Computed values

Task: estimate the DFT-r2SCAN result for As1 S1 U1 in P4/nmm, tetragonal.
Answer: density of electronic states g(E) within roughly 0.4 eV on either side of the Fermi level 0.774 states/eV per atom, spin polarization P close to the Fermi level 77.42 % and highest spin magnetic moment among all atomic sites 2.549 Bohr magnetons
As measured, As1 S1 U1 (P4/nmm) has an ordered moment of 1.2 μB (ZrSiS type, for U).

Q: What does DFT (LDA) give for NbMoNi6 in P-6m2 (1 + 1 superlattice)?
A: The density of electronic states g(E) within roughly 0.4 eV on either side of the Fermi level is 0.807 states/eV per atom.

Q: What does SCAN give for Ge3 Mo1 Si1 W1 in Amm2, orthorhombic (superlattice with 1/1 periodicity)?
A: The density of electronic states g(E) within roughly 0.4 eV on either side of the Fermi level is 0.167 states/eV per atom.

Q: What does DFT-PBEsol give for W4B3C3 in C2/m (2 + 2 superlattice)?
A: The density of electronic states g(E) within roughly 0.4 eV on either side of the Fermi level is 0.331 states/eV per atom.

Q: What does PBEsol+U+SOC give for MgLa2CoCd in P4/mmm?
A: The density of electronic states g(E) within roughly 0.4 eV on either side of the Fermi level is 0.835 states/eV per atom.

Q: What does DFT-HSE06 give for Bi2 Cd1 Zn2 in P-3m1, trigonal?
A: The density of electronic states g(E) within roughly 0.4 eV on either side of the Fermi level is 0.249 states/eV per atom.

Q: What does DFT-r2SCAN give for Al1 Ga1 Rh2 in P-3m1, trigonal (superlattice with 3/3 periodicity)?
A: The density of electronic states g(E) within roughly 0.4 eV on either side of the Fermi level is 0.376 states/eV per atom.

Task: estimate the DFT-r2SCAN result for Cd1 Mg2 Ti1 in P4/mmm, tetragonal.
Answer: density of electronic states g(E) within roughly 0.4 eV on either side of the Fermi level 0.823 states/eV per atom

Task: estimate the DFT (LDA) result for Mg2Pt2AlGa in P-6m2 (1 + 1 superlattice).
Answer: density of electronic states g(E) within roughly 0.4 eV on either side of the Fermi level 0.303 states/eV per atom

Task: estimate the DFT-r2SCAN result for Hf2 N2 Ti1 Zr1 in Pm, monoclinic (superlattice with 1/1 periodicity).
Answer: density of electronic states g(E) within roughly 0.4 eV on either side of the Fermi level 0.671 states/eV per atom

Task: estimate the DFT-PBEsol result for HfPtCo2Ni2 in P-4m2 (4 + 4 superlattice).
Answer: density of electronic states g(E) within roughly 0.4 eV on either side of the Fermi level 1.218 states/eV per atom, spin polarization P close to the Fermi level -41.54 % and highest spin magnetic moment among all atomic sites 1.411 Bohr magnetons

Task: estimate the DFT-r2SCAN result for Ag2 As1 P1 Sn1 in P2/c, monoclinic (superlattice with 2/2 periodicity) (remark: doubtful: the k-mesh, or the interpolation on it, may be too coarse).
Answer: density of electronic states g(E) within roughly 0.4 eV on either side of the Fermi level 0.357 states/eV per atom

Task: estimate the WC result for rock-salt VN in Fm-3m.
Answer: density of electronic states g(E) within roughly 0.4 eV on either side of the Fermi level 0.857 states/eV per atom

Task: estimate the DFT-r2SCAN result for TiAl2 in Cmmm.
Answer: density of electronic states g(E) within roughly 0.4 eV on either side of the Fermi level 0.437 states/eV per atom

Q: What does optPBE-vdW give for tin ditelluride in P-3m1, trigonal?
A: The density of electronic states g(E) within roughly 0.4 eV on either side of the Fermi level is 0.641 states/eV per atom.

Q: What does DFT-PBEsol give for Pb1 Pd1 Pt1 Yb1 in P4/mmm, tetragonal (superlattice with 2/2 periodicity) (remark: doubtful: two programs disagree under PBEsol)?
A: The density of electronic states g(E) within roughly 0.4 eV on either side of the Fermi level is 0.441 states/eV per atom.

Task: estimate the DFT-PBEsol result for TiVN2 in R-3m (1 + 1 superlattice).
Answer: density of electronic states g(E) within roughly 0.4 eV on either side of the Fermi level 0.567 states/eV per atom

Task: estimate the HISS result for Li1 Na1 S4 Ti2 in P21/m, monoclinic (superlattice with 2/2 periodicity).
Answer: density of electronic states g(E) within roughly 0.4 eV on either side of the Fermi level 0.252 states/eV per atom

Task: estimate the LDA (VWN) result for Pd1 Pt1 Sc1 Zn1 in I-4m2, tetragonal.
Answer: density of electronic states g(E) within roughly 0.4 eV on either side of the Fermi level 0.407 states/eV per atom

Q: What does r2SCAN+rVV10 give for Co1 Fe1 Ga2 Ir2 Mn2 in P-4m2, tetragonal (remark: doubtful: the cell's symmetry or starting geometry may have kept it from a lower structure)?
A: The density of electronic states g(E) within roughly 0.4 eV on either side of the Fermi level is 0.567 states/eV per atom and the spin polarization P close to the Fermi level is -6.55 %.

Task: estimate the LDA+SOC result for Co1 Cr2 in Fd-3m, cubic.
Answer: density of electronic states g(E) within roughly 0.4 eV on either side of the Fermi level 1.129 states/eV per atom

Q: What does BEEF-vdW give for Fe3 Hf2 Mn1 Zr2 in P4mm, tetragonal (superlattice with 2/2 periodicity) (remark: doubtful: the average over energy may be far from the value at the Fermi level itself, and can even change the other way)?
A: The density of electronic states g(E) within roughly 0.4 eV on either side of the Fermi level is 0.685 states/eV per atom.

Task: estimate the TPSS result for HfTiW4N2 in P21/m (2 + 2 superlattice).
Answer: density of electronic states g(E) within roughly 0.4 eV on either side of the Fermi level 0.569 states/eV per atom

Q: What does OFR2 give for Cu1 Mn1 in Pmmm, orthorhombic (superlattice with 1/1 periodicity) (remark: doubtful)?
A: The density of electronic states g(E) within roughly 0.4 eV on either side of the Fermi level is 0.922 states/eV per atom, the spin polarization P close to the Fermi level is -8.19 % and the highest spin magnetic moment among all atomic sites is 2.941 Bohr magnetons.